Task: estimate the DFT-PBEsol result for the (110) facet of tetragonal Ta5Mo4 intermetallic (space group I4/mmm, No. 139) (film 6.8 angstroms in thickness).
Answer: electronic density of states near the Fermi level (within about 0.2 eV) 0.935 states/eV per atom

Task: estimate the HSEsol result for CaAuZn2 (space group Cmcm).
Answer: electronic density of states near the Fermi level (within about 0.2 eV) 0.466 states/eV per atom

Q: What does SG4 give for tetragonal Y4SiSe3 (space group I4/mmm, No. 139)?
A: The electronic density of states near the Fermi level (within about 0.2 eV) is 0.351 states/eV per atom.

Task: estimate the DFT-r2SCAN result for tetragonal NiAu3 intermetallic (space group P4/mmm, No. 123).
Answer: electronic density of states near the Fermi level (within about 0.2 eV) 0.512 states/eV per atom and average Fermi velocity 5.638 10⁵ m/s

Q: What does DFT-HSE06 give for CaSc2Pd2 (space group P4/mbm) (remark: doubtful)?
A: The electronic density of states near the Fermi level (within about 0.2 eV) is 0.513 states/eV per atom.

Task: estimate the r2SCAN+rVV10 result for a slab cut parallel to the (001) plane of Ta3GeSi5 (~13 Å thick ({0001} of the parent hexagonal lattice), outermost Si replaced by Ga).
Answer: electronic density of states near the Fermi level (within about 0.2 eV) 0.419 states/eV per atom

Task: estimate the DFT-r2SCAN result for the (110) facet of tetragonal TaW4Ir5 intermetallic (space group P4/mmm, No. 123) (film 5.9 angstroms in thickness).
Answer: electronic density of states near the Fermi level (within about 0.2 eV) 0.891 states/eV per atom

Q: What does DFT-HSE06 give for the (110) facet of tetragonal FePt5Zn4 intermetallic (space group P4/mmm, No. 123) (film 6.0 angstroms in thickness) (remark: doubtful)?
A: The electronic density of states near the Fermi level (within about 0.2 eV) is 0.170 states/eV per atom and the DOS spin polarization near EF is -9.89 %.

Q: What does HISS give for the (100) surface of Ni4Zn3Ge (space group I4/mmm) (5.7 Å film)?
A: The electronic density of states near the Fermi level (within about 0.2 eV) is 0.309 states/eV per atom.

Task: estimate the SCAN+rVV10 result for the (10-10) facet of hexagonal Mg3Y3Au2Cu intermetallic (space group P-62m, No. 189) (film 19.6 angstroms in thickness).
Answer: electronic density of states near the Fermi level (within about 0.2 eV) 0.814 states/eV per atom

Task: estimate the DFT-PBEsol result for tetragonal HfPd2Ag intermetallic (space group P4/mmm, No. 123).
Answer: electronic density of states near the Fermi level (within about 0.2 eV) 0.315 states/eV per atom, average Fermi velocity 6.634 10⁵ m/s, arithmetic mean of the Voigt and Reuss shear moduli 54.86 GPa, VRH Young's modulus 148.3 GPa, c11 208.2 GPa and c12 179.6 GPa

Q: What does BEEF-vdW give for Nb4GeC2Sb (space group P-6m2)?
A: The electronic density of states near the Fermi level (within about 0.2 eV) is 0.537 states/eV per atom.